crystal; symmetry; system; functional; MFA critical temperature from a fit to magnetic orderings calculated with HSE06 [K]; θCW (HSE06, fit to magnetic configurations) [K]; magnon bandwidth W from a fit to HSE06 energies of magnetic configurations [meV]
Cr2Se2IBr; P3m1; transition: either; HSE06 fit to orders; 618; 570; 161
Re2LaLiO6; No. 146; transition: either; HSE06 fit to orders; 1502; -1707; 265